We ran LDA on NbMoN₂ (P-3m1) (+1.6% equibiaxial strain in (0001)) and found that its density of states within about 0.2 eV of the Fermi level is 0.417 states/eV per atom and its mean Fermi velocity is 5.611 10⁵ m/s.